First-principles data

Compound, Symmetry, Method, E_form [eV per atom]
TaPd, "P4/mmm, #123", RPA@r2SCAN, -0.31
Hf2Pt2AlSb, "I-42d, #122", DFT (r2SCAN), -1.12
Cs2Ni4Se3S, Amm2, DFT (r2SCAN), -0.64
ZnPbSn2P3Sb, "P1, #1", DFT (PBEsol), 0.05